{"formula": "short-circuited Mo(110)/Hf0.5Zr0.5O2(001)/Mo(110) capacitor with a polar Pca2_1 film", "case": "8 cation planes thick, ordered alloy, bcc Mo strained to fit the film, abrupt single-domain model, polarization counted from cubic fluorite, polarized from bottom to top, with one O moved from the film's outermost layer into the electrode at the bottom interface, one per 79 Å², neutral cell, planes counted from the interface that the polarization points away from", "xc": "r2SCAN+rVV10", "remark": "not checked against measurements; the moved atom left the layer that it was put in", "defect-induced band shift relative to the Fermi level in cation plane 1 [eV]": 0.05, "defect-induced band shift relative to the Fermi level in cation plane 2 [eV]": -0.02, "defect-induced band shift relative to the Fermi level in cation plane 3 [eV]": -0.03, "defect-induced band shift relative to the Fermi level in cation plane 4 [eV]": -0.02, "defect-induced band shift relative to the Fermi level in cation plane 5 [eV]": -0.01, "defect-induced band shift relative to the Fermi level in cation plane 6 [eV]": 0.00}